Calculated properties

Crystal	Symmetry	System	Method	Density of states within about 0.4 eV of the Fermi level [states/eV per atom]
Ir3Ti4	P6_3/m, No. 176	neutral Ir-on-Ti antisite defect (next to 5 Ir and 7 Ti), 28 atoms per supercell	DFT-r2SCAN	0.618